Simulation summary

r2SCAN+rVV10//rev-vdW-DF2 predicts that the reaction H2* + O* → OH* + H* on Ru(0001) precovered with 11.8 O per nm² (1.02 nm² cell) (remark: the same calculation in rev-vdW-DF2 missed its lab check on clean surfaces' barriers) has a reverse barrier height, Eb,rev, from products at infinite separation on the surface of 1.49 eV.
r2SCAN+rVV10//rev-vdW-DF2 gives H2_ads → 2 H_ads on MoSi2(112) (tetragonal, Si-terminated, H precoverage 9.7 nm⁻²) (1.24 nm² of surface per periodic cell) (remark: the same calculation in rev-vdW-DF2 missed its lab check on clean surfaces' barriers; the surface itself rearranges; the barrier may be too high, as the path starts above the reactants' lowest state; the layer rearranges into a higher form than its reference, and a lower one may exist; DFT didn't follow the whole path) a reverse barrier height, Eb,rev, from products at infinite separation on the surface of 1.41 eV.
r2SCAN+rVV10//rev-vdW-DF2 gives MoOCl4* → MoOCl3* + Cl* on Mo(110) precovered with 5.3 O/nm² (1.12 nm² of surface per periodic cell) (remark: the same calculation in rev-vdW-DF2 missed its lab check on clean surfaces' barriers; it may split as it lands; the layer rearranges into a higher form than its reference, and a lower one may exist) a reverse barrier height, Eb,rev, from products at infinite separation on the surface of 0.95 eV.
rev-vdW-DF2 gives the elementary step Rh(CO)4* → Rh(CO)3* + CO* on Rh(111) in the presence of 4.0 preadsorbed CO per nm² (1.01 nm² of surface per periodic cell) (remark: this method missed its lab check on clean surfaces' barriers) a reverse barrier height, Eb,rev, from products at infinite separation on the surface of 0.67 eV.
optB88-vdW//rev-vdW-DF2 predicts that CHC* → C2* + H* on Si-precovered Co/Si-terminated CoSi(100) (13.7 Si/nm²) (1.17 nm² of surface per periodic cell) (remark: the same calculation in rev-vdW-DF2 missed its lab check on clean surfaces' barriers; the surface itself rearranges; the layer rearranges into a higher form than its reference, and a lower one may exist) has a reverse barrier height, Eb,rev, from products at infinite separation on the surface of 1.34 eV.
optB88-vdW//rev-vdW-DF2 gives *O3 → *O2 + *O on Ir(111) predosed with oxygen to 9.7 atoms nm⁻² (1.03 nm² of surface per periodic cell) (remark: the same calculation in rev-vdW-DF2 missed its lab check on clean surfaces' barriers; the layer rearranges into a higher form than its reference, and a lower one may exist; the search may have missed a lower arrangement of the layer; the barrier may be too low, as DFT didn't follow the whole path) a reverse barrier height, Eb,rev, from products at infinite separation on the surface of 1.02 eV and an apparent activation energy relative to the gas-phase reactant of -1.61 eV.
optB88-vdW//rev-vdW-DF2 predicts that the reaction Si3H8* → SiH3SiHSiH3* + H* on Ru/Si-terminated CsCl-type RuSi(110) precovered with 1.2 dmbd per nm² (1.7 nm² cell, dmbd: 2,3-dimethylbutadiene) (remark: the same calculation in rev-vdW-DF2 missed its lab check on clean surfaces' barriers; a bond is so stretched that an adsorbate may be little more than its pieces; an adsorbed state may be short-lived; the surface itself rearranges) has a reverse barrier height, Eb,rev, from products at infinite separation on the surface of 0.01 eV.
r2SCAN+rVV10//rev-vdW-DF2 predicts that the splitting of adsorbed AlH(CH3)2 into adsorbed Al(CH3)2 and one hydrogen adatom on the Al-terminated (001) face of theta-phase CuAl2 precovered with copper at an areal density of 21.9 atoms/nm² (1.46 nm² of surface per periodic cell) (remark: the same calculation in rev-vdW-DF2 missed its lab check on clean surfaces' barriers; the surface itself rearranges; the layer rearranges into a lower form than its reference; an adsorbed state may be short-lived; the layer has a lower arrangement that the search missed; the barrier may be too high, as the path starts above the reactants' lowest state; counts from the reactant's rearranged layer; the layer is metastable; the products may have a lower form, or attract; the top lies below the separated reactants or products) has a reverse barrier height, Eb,rev, from products at infinite separation on the surface of -0.38 eV.
RPBE//rev-vdW-DF2 predicts that the reaction HI* → H* + I* on Al/Ni-terminated NiAl(110) precovered with 10.7 O per nm² (0.94 nm² of surface per periodic cell) (remark: the surface itself rearranges; the saddle is mainly another motion than the bond's breaking) has a reverse barrier height, Eb,rev, from products at infinite separation on the surface of 1.15 eV.
r2SCAN+rVV10//rev-vdW-DF2 gives hydrogen transfer to the surface (Si3H8* → SiH3SiH2SiH2* + H*) on Si-terminated C54-TiSi2(111) with an initial Cl adatom density of 10.3 nm⁻² (1.36 nm² of surface per periodic cell) (remark: the same calculation in rev-vdW-DF2 missed its lab check on clean surfaces' barriers; the surface itself rearranges; the layer rearranges into a lower form than its reference; an adsorbed state may be short-lived; the layer has a lower arrangement that the search missed; counts from the reactant's rearranged layer; the top may be too high, as its layer is in a higher form than the reactant's; may include a further rebuilding of the surface) a reverse barrier height, Eb,rev, from products at infinite separation on the surface of 2.12 eV.
RPBE//rev-vdW-DF2 gives Si2Cl6(a) → SiCl2SiCl3(a) + Cl(a) on Si-terminated CoSi2(111) predosed to a coverage of 2.7 Co atoms/nm² (1.12 nm² of surface per periodic cell) (remark: an adsorbate has partly split; DFT didn't follow the whole path; the saddle is mainly another motion than the bond's breaking) a reverse barrier height, Eb,rev, from products at infinite separation on the surface of 1.41 eV.